Simulation summary

Fe3Pd4Ni2 (C2/m) by DFT-PBEsol => computed E_gap 0.00 eV
Sr4Li4Cu3AgO8 (Pm) by DFT-PBEsol => computed E_gap 1.70 eV
Ti3Te, slab cut parallel to the (111) plane, approximately 7 Å thick by MS1 => computed E_gap 0.00 eV
Ba6CaMg (I4/mmm), (100) facet, 6.4 Å thick film by HSE12s => computed E_gap 0.00 eV
Sn2SiTe3S (Cm) by B3LYP => computed E_gap 1.81 eV
TiRuBi2O8 (Amm2) by DFT-PBEsol => computed E_gap 0.00 eV
NbCoSi (P4/nmm), (001) facet, 18.5 Å thick film by DFT-HSE06 => computed E_gap 0.00 eV
MnRh6Al5 (Cmmm), (010) surface, 6.3 Å film by HSE12s => computed E_gap 0.00 eV